Computed values

| Compound | Case | Method | Remark | Result |
|---|---|---|---|---|
| reaction Ti(CH3CH(CH3)O)* → Ti(CH3CH(CH2)O)* + H* on Si/Ti-terminated Ti5Si3(0001) | - | optB88-vdW//rev-vdW-DF2 | the same calculation in rev-vdW-DF2 missed its lab check; the program warned about an electronic state | barrier height from the adsorbed reactant to the transition state 0.68 eV |
| bixbyite Y2O3 | aluminum incorporated on the yttrium sublattice (AlY), q = +2, S = 1, 6-coordinate Y site, mean Y–O distance 2.28 Å, near-C2 symmetry | DD-PBE0 on HSE06 geometries | - | sum of Al atomic spin populations -0.01 electrons; sum of O atomic spin populations 2.07 electrons; sum of Y atomic spin populations -0.06 electrons |